1. 4H-SiC, carbon self-interstitial, 4H polytype, charge -1, spin 1/2, about Cs symmetry, nucleus: Si with 4 C at 1.78 to 1.90 Å, 1.78 Å from the atom with the most spin, the higher in isotropic coupling's size of 2 such: DD-PBE0 on HSE06 geometries local spin population from Voronoi analysis 0.018 electrons
2. diamond cubic Si (space group Fd-3m), Zn on Si's site next to interstitial H, charge 0, spin 1/2, about C1 symmetry, nucleus: Si with 4 Si at 2.36 to 2.37 Å, 3.76 Å from the atom with the most spin: r²SCAN on HSE06 geometries (remark: probably depends on the cell's size) local spin population from Voronoi analysis 0.027 electrons